Calculated properties

| Formula | Case | Functional | Remark | Lower-bound log₁₀ uptake-rate ratio, oxidised W/HfO<sub>2</sub>, at 250 °C | Lower-bound log₁₀ uptake-rate ratio, oxidised W/HfO<sub>2</sub>, at 400 °C | Lower-bound log₁₀ uptake-rate ratio, oxidised W/HfO<sub>2</sub>, at 550 °C | Upper limit of log10 of the uptake rate on oxidized W over that on HfO<sub>2</sub> at 250 °C | Upper limit of log10 of the uptake rate on oxidized W over that on HfO<sub>2</sub> at 400 °C | Upper limit of log10 of the uptake rate on oxidized W over that on HfO<sub>2</sub> at 550 °C |
|---|---|---|---|---|---|---|---|---|---|
| amorphous WO<sub>3</sub> surface (4.1 OH nm⁻²) representing the native oxide on W compared with the amorphous HfO<sub>2</sub> surface (6.7 OH nm⁻²) | initial uptake of MoO2Cl2 with no inhibitor, precursor at 10 Pa | transition-state theory on rev-vdW-DF2//r2SCAN+rVV10 (no better than guessing on published processes) | this method missed its lab check on sticking probabilities; first steps on ideal surfaces, not a film's selectivity; one patch of a glass that a learned potential made; the limits are for a further step that takes 1 s or no time; this approach missed its lab check on selectivity; uptake on oxidised W may be too low | -4.0 | -4.1 | -3.8 | -1.7 | -2.3 | -2.3 |